| Formula | Symmetry | Theory | Width of hyperbolic range [eV] | Mean interband ε2 from 800 to 2500 nm |
|---|---|---|---|---|
| Ni₃ZnB | Pmma, No. 51 | DFT (r2SCAN) | 0.00 | 42 |
| AgZn₄Ga | C2/c, No. 15 | DFT (r2SCAN) | 0.00 | 70 |
| YCu₂Al | R3̄m, No. 166 | DFT (r2SCAN) | 0.00 | 37 |
| LaPtAl₂ | Cmcm, No. 63 | DFT (r2SCAN) | 0.00 | 27 |
| CaAu₂Sn | P6₃/mmc, No. 194 | DFT (r2SCAN) | 0.00 | 47 |
| AuSn₆Se₃S₂ | C2/m, No. 12 | r2SCAN+rVV10 | 0.00 | 40 |
| CaNiGa₃ | I4mm, No. 107 | DFT (r2SCAN) | 0.00 | 33 |
| Mg₄Ag₂Zn | R3̄m, No. 166 | DFT (r2SCAN) | 0.00 | 41 |
| YAgAl₃ | I4mm, No. 107 | DFT (r2SCAN) | 0.13 | 37 |
| Rh8SbTe2 | Immm | DFT (r2SCAN) | 0.00 | 47 |
| CsAuGa₂ | Cmcm, No. 63 | DFT (r2SCAN) | 0.43 | 26 |
| MnZn2Ga | P4/mmm | DFT (r2SCAN) | 0.00 | 24 |